Computed values

With RPBE//rev-vdW-DF2, we obtain for the decomposition of chemisorbed or physisorbed Ti(NH2)F to surface-bound Ti(NH2) and F on N/Ti-terminated TiN(100) (remark: this method puts whole depositions too far uphill) a reaction energy with each species adsorbed separately of 1.47 eV. Calculations on the reaction Si-Si + NH3 → Si-NH2 + H-Si of one molecule with one Si-Si bond in hydrogenated amorphous silicon carbide (SiC:H) with 42% H (modelled as Si40C44H60) (at one 2.21 Å bond picked as typical, with the attacked Si bonded to 1 H, 2 C and 1 Si, and the leaving Si to 3 C and 1 Si at angles of 88°, 100° and 115° to the bond) with PBE0-D3(BJ) on r2SCAN+rVV10 geometries (remark: the same calculation in r2SCAN+rVV10 missed its lab check on reaction energies; the glass is a bond-switching model; other bonds change too; the attacked bond doesn't fully break) yield a ΔrE relative to the infinitely separated molecule and glass, negative if exoergic of 0.99 eV. Calculations on the step in which adsorbed MoCl4 and adsorbed Si react to give adsorbed MoCl3 and adsorbed SiCl on Mo(110) with optB88-vdW//rev-vdW-DF2 (remark: this method puts whole depositions too far uphill) yield a reaction energy with each species adsorbed separately of 1.07 eV. With optB88-vdW//rev-vdW-DF2, we obtain for detachment of the C(CH2CH2)CHCHCHCHCH ring from Ru(cyclo[C(CH2CH2)CHCHCHCHCH])(CH2CHCHCH2)* on Ru(10-15), with the ring and Ru(CH2CHCHCH2) both remaining adsorbed (remark: this method puts whole depositions too far uphill; a bond is so stretched that an adsorbate may be little more than its pieces) a reaction energy with each species adsorbed separately of -0.58 eV.